Q: What does PBEsol on HSE06 geometries give for a defect pair of a substitutional Si impurity at the Zr site and a substitutional Sr impurity at the Zr site in baddeleyite (ZrO2) (charge -1, spin 1/2, about C1 symmetry, nucleus: O with 1 O at 2.11 Å and 3 Zr at 2.17 to 2.27 Å, with the most spin) (remark: this charge is never the stable one)?
A: The isotropic ¹⁷O hyperfine constant A_iso is -47.5 MHz, the A_dip(¹⁷O) (A∥ = A_iso + 2A_dip) is -87.7 MHz, the e²qQ/h for ¹⁷O is -8.60 MHz and the net spin within the atom's Voronoi cell is 0.569 electrons.

Task: estimate the DD-PBE0 on HSE06 geometries result for a substitutional Tc impurity at the Sn site in rutile SnO2 (charge +2, spin 1/2, about D2h symmetry, nucleus: O with 3 Sn at 2.05 to 2.07 Å, 3.62 Å from the atom with the most spin, mean of 4 alike).
Answer: isotropic ¹⁷O hyperfine constant A_iso -1.02 MHz, A_dip(¹⁷O) (A∥ = A_iso + 2A_dip) -0.41 MHz, e²qQ/h for ¹⁷O 6.72 MHz and net spin within the atom's Voronoi cell 0.001 electrons

Task: estimate the HSE result for a substitutional Ti impurity at the Hf site in o-HfO2 [Pca2_1, #29] (charge -2, spin 1, about C1 symmetry, nucleus: O with 3 Hf at 2.11 to 2.17 Å and 1 Ti at 2.19 Å, 2.19 Å from the atom with the most spin) (remark: the electron may be partly the host's own).
Answer: isotropic ¹⁷O hyperfine constant A_iso 2.17 MHz, A_dip(¹⁷O) (A∥ = A_iso + 2A_dip) 0.50 MHz, e²qQ/h for ¹⁷O -1.41 MHz, quadrupole asymmetry parameter 0.54, net spin within the atom's Voronoi cell 0.031 electrons and s-orbital spin population in the atom's PAW sphere -0.001 electrons

Task: estimate the PBEsol on HSE06 geometries result for C on O's site in hexagonal La2O3 [P-3m1] (charge 0, spin 1, on the O site with 6 La at a mean 2.73 Å, about C2h symmetry, nucleus: O with 4 La at 2.34 to 2.44 Å, 5.07 Å from the atom with the most spin, mean of 4 alike).
Answer: isotropic ¹⁷O hyperfine constant A_iso -1.68 MHz, A_dip(¹⁷O) (A∥ = A_iso + 2A_dip) -0.91 MHz, e²qQ/h for ¹⁷O -0.48 MHz and net spin within the atom's Voronoi cell 0.011 electrons

Task: estimate the DD-PBE0 on HSE06 geometries result for a defect pair of a substitutional C impurity at the O site and a substitutional C impurity at the O site in monoclinic Ga2O3 (charge +1, spin 1/2, on the O site with 3 Ga at a mean 1.91 Å and the O site with 3 Ga at a mean 1.91 Å, about Ci symmetry, nucleus: O with 4 Ga at 1.87 to 2.05 Å, 2.8 Å from the atom with the most spin, mean of 2 alike).
Answer: isotropic ¹⁷O hyperfine constant A_iso 0.33 MHz, A_dip(¹⁷O) (A∥ = A_iso + 2A_dip) -5.29 MHz, e²qQ/h for ¹⁷O -1.76 MHz and net spin within the atom's Voronoi cell 0.029 electrons

Q: What does HSE give for La on Zr's site next to La on Zr's site in ZrSiO4 [I41/amd] (charge +2, spin 2, about C2 symmetry, nucleus: O with 1 Si at 1.67 Å and 2 Zr at 2.24 to 2.32 Å, 5.67 Å from the atom with the most spin, mean of 2 alike) (remark: the defect's images may have set the spin's place)?
A: The isotropic ¹⁷O hyperfine constant A_iso is -14.6 MHz, the A_dip(¹⁷O) (A∥ = A_iso + 2A_dip) is -16.7 MHz, the e²qQ/h for ¹⁷O is -5.33 MHz, the quadrupole asymmetry parameter is 0.86, the net spin within the atom's Voronoi cell is 0.407 electrons and the s-orbital spin population in the atom's PAW sphere is 0.010 electrons.

Q: What does r²SCAN on HSE06 geometries give for a substitutional Pd impurity at the Al site in alpha-Al2O3 [R-3c, #167] (charge 0, spin 1/2, about C1 symmetry, nucleus: O with 3 Al at 1.87 to 2.02 Å and 1 Pd at 2.01 Å, 2.01 Å from the atom with the most spin, mean of 3 alike) (remark: in a test radical the isotropic part was over 25% off the all-electron value)?
A: The isotropic ¹⁷O hyperfine constant A_iso is -18.5 MHz and the A_dip(¹⁷O) (A∥ = A_iso + 2A_dip) is -4.30 MHz.

Task: estimate the HSE result for Co on Hf's site in HfZrO4 [Pc] (polar orthorhombic phase, Hf and Zr in alternate (001) planes, charge +1, spin 1, about C1 symmetry, nucleus: O with 1 Co at 1.88 Å, 1 Hf at 2.14 Å and 2 Zr at 2.15 to 2.30 Å, 1.88 Å from the atom with the most spin) (remark: a lower, rearranged state exists; the ground state is unsure).
Answer: isotropic ¹⁷O hyperfine constant A_iso 2.60 MHz, A_dip(¹⁷O) (A∥ = A_iso + 2A_dip) 5.02 MHz, e²qQ/h for ¹⁷O -5.56 MHz, quadrupole asymmetry parameter 0.18, net spin within the atom's Voronoi cell -0.069 electrons and s-orbital spin population in the atom's PAW sphere -0.001 electrons